Crystal, Space group, Functional, Magnetization M [Bohr magnetons per atom], experimental value
CsNaRu2O8, C2/m, r²SCAN, 0.0, -
Rb2MnFeSe4, Fddd, r2SCAN+rVV10, 0.0, -
Eu2RhH7, C2/c, r²SCAN, 1.4, -
Ag2CuF5, Pbam, r2SCAN+U, 0.2, -
KPuO2(NO3)3, C2/c, r²SCAN, 0.1, -
C14H12Br2CoO6, C2/c, r2SCAN+rVV10, 0.1, -
Sr2AlOsO6, Fm-3m, r²SCAN, 0.0, -
Fr2ReBr6, Fm-3m, r2SCAN+rVV10, 0.0, -
Ti4Pd2N, Fd-3m, r²SCAN, 0.2, -
Hf4MnSb2, I4/mcm, r²SCAN, 0.0, -
K8Li3Cr4O16, P1, r2SCAN+U, 0.1, -
RbNa2PuBr6, R3, r2SCAN+rVV10, 0.5, -
LiAc2USe6, R3, r2SCAN+rVV10, 0.0, -
Li3PuN3, I4/mmm, r²SCAN, 0.1, -
Co3PaO6, P-1, r2SCAN+U, 0.4, -
Y2HfInN, P4/mmm, r²SCAN, 0.2, -
RbGdTe2, R-3m, r2SCAN+rVV10, 0.0, -
SrFe2Ga9, P6/mmm, r²SCAN, 0.0, -
BaFe(CO3)2, P-1, r2SCAN+U, 0.0, -
CuWO4, P2_1/c, r2SCAN+U, 0.0, -
IrVO5, C2/c, r²SCAN, 0.0, -
Gd2OSe2, Pnma, r²SCAN, 0.0, -
BaCa2MgPd, P4/mmm, r²SCAN, 0.2, -
Ti2FeCo, Fm-3m, r²SCAN, 0.2, -
RbK2PdF6, P2_1/c, r²SCAN, 0.1, -
La5Al2Ge, I4/mcm, r²SCAN, 0.0, -
FeSnF6·6H2O, R-3, r2SCAN+U+rVV10, 0.2, -
Mg3ZrPt4, P4/mmm, r²SCAN, 0.0, -
HgPu2Br6, C2/m, r2SCAN+rVV10, 0.0, -
Sc2FeAl4Ge2, I4/mmm, r²SCAN, 0.0, -
La2FePdGe4, Amm2, r²SCAN, 0.0, -
Fe3Co, Cmmm, r²SCAN, 2.5, Fe3Co (phase not stated): saturation moment per atom = 2.5 μB (approximate peak value of Fe-Co alloys near this composition)